MnZnTi2O6 (space group R3), +1.5% shear strain between [1-100] and [11-20] by MACE-MPA-0 (machine-learned potential) → energy relative to the unstrained cell 0.581 meV/atom, shear stress 1.123 GPa
SnSi4C5 (space group P3m1), +1.5% biaxial strain in the (11-20) plane by GFN1-xTB (tight binding) (remark: without LO-TO splitting) → top optical phonon 829 cm-1
NbRe3S6Se2 (space group P3m1) by DFT-LDA (remark: doubtful) → net moment 0.00 μB/atom
tetragonal WO3 (space group P4/nmm), +2.25% uniaxial deformation along [001] by r2SCAN+rVV10 (remark: doubtful) → hole mass (harmonic mean over directions) 1.625 m_e
O6 Te1 W1 (space group P4/mmm), P = 15 GPa by r2SCAN meta-GGA → change in volume -5.511 %
lithium gold arsenide LiAu2As2 (space group I4/mmm) by r2SCAN meta-GGA → calculated band gap 0.00 eV
cadmium tin arsenide CdSnAs2 (space group R-3m) by MACE-MPA-0 (machine-learned potential) → bulk modulus 61 GPa
Ge1 In2 O7 Si1 (space group Cm) by mBJ (remark: doubtful) → hole mass (harmonic mean over directions) 2.551 m_e